Computed values

[r2SCAN+rVV10] Nd3BiTe2 [Cmmm]: G = 31 GPa, Young modulus = 80 GPa
[DFT (r2SCAN)] Al₇CrRu₈O₃₂ [P1̄]: bulk modulus B_0 = 237 GPa
[DFT (r2SCAN)] hexagonal SrAl₂O₄ [P6₃]: net magnetization = 0.0 μB/atom
[r2SCAN+rVV10] chalcopyrite LiInTe₂, neutral vacancy on the In sublattice (VIn), in the indium-rich limit: defect formation enthalpy ΔH_f = 3.4 eV
[DFT (r2SCAN)] HgBiSb [P3m1], (01-12) surface: E_surf = 0.3 J m-2
[the study of adsorption in HSE06 (starting from r2SCAN's structures)] Ba4CeMn3O12 [R-3m], (01-12) surface: E_ads(H) from HSE06 = -1.53 eV
[DFT (r2SCAN)] SrRhSb [P2₁/c]: surface energy of the most stable facet and termination = 0.57 J m-2, work function ϕ of the energetically favoured termination of the easiest-to-form crystal face = 2.83 eV
[DFT (r2SCAN)] Tb₁₆PdP₁₅ [Im3̄m] (remark: metallic, and in good metals electrons carry most of the heat): Debye-averaged speed of sound = 3.29 km s⁻¹, highest acoustic velocity v_max over all propagation directions = 5.53 km s⁻¹, slowest speed of sound in any crystal direction = 2.64 km s⁻¹, acoustic impedance Z (polycrystal) = 35.0 MRayl, amorphous limit of the lattice thermal conductivity at 300 K from the Cahill model = 0.70 W/m·K
[r2SCAN+U] Ba₇Cu₂₄SnO₃₂ [Fmm2]: highest magnetic moment on any atom = 0.63 Bohr magnetons, net magnetization = 0.00 T
[r2SCAN+rVV10] wurtzite GaSb: G = 35 GPa, Young modulus = 86 GPa; vs experiment: GaSb (F-43m): shear modulus = 34 GPa (polycrystal, 298 K); GaSb (cubic, F-43m): Young's modulus = 76 GPa (298 K)
[derived from HSE06, and from the study of self-trapping (r2SCAN, with the carrier's self-interaction removed), with any spin-orbit correction] Al₄TiO₈ [C2/m]: calculated band gap (including any spin-orbit correction) minus the self-trapped electron level depth = 2.75 eV
[DFT (r2SCAN)] CoSi4 [I4/mmm]: average formation energy E_f for a vacancy set = 1.40 eV
[hybrid DFT (HSE06)] AgB3O5 [Pna21]: calculated band gap = 4.0 eV
[DFT (r2SCAN)] CaPdHg₅ [P4/mmm], (101) slab: workfunction = 3.4 eV
[r2SCAN+rVV10] MgHg₂Cd₂Te₅ [I4̄m2], interstitial Cl (Clᵢ) (remark: may include the filling of a band): interstitial chlorine binding energy = 0.28 eV
[DFT (r2SCAN)] CaNi5B2 [Immm], (001) surface, no spin: E_surf = 2.0 J m-2